| crystal | case | theory | B-Si distance (center to ligand) [Å] | Si-B-Si angle [degrees] |
|---|---|---|---|---|
| gaseous B(SiH3)2 | name: bis(silyl)boron | ωB97X-D3(BJ) | 1.965 | 179 |